Simulation summary

When Ba2MgBi2 (Ibam, no. 72) is calculated with HSE06 with spin–orbit coupling, the undoped Seebeck coefficient with scattering by density of states (300 K) is 50 μV/K, the undoped Seebeck coefficient with scattering by density of states (600 K) is 15 μV/K and the undoped Seebeck coefficient with scattering by density of states (900 K) is 30 μV/K.
We ran r2SCAN on Ba3Al2Sn2 (Immm, no. 71) and found that its highest mode slope is 10.7 cm-1/GPa, its highest mode Gruneisen parameter is 0.96, its least Gruneisen parameter of modes from 50 cm-1 is 0.81 and its bulk modulus is 33 GPa.